DFT results

vdW-DF-cx predicts that FrRbAg2TeSe [C2/m] (remark: doubtful: it includes the strain energy of another functional's geometry) has an energy of mixing from FrRbAg2Te2 and FrRbAg2Se2 in the P-3m1 structure of 5.441 meV/atom.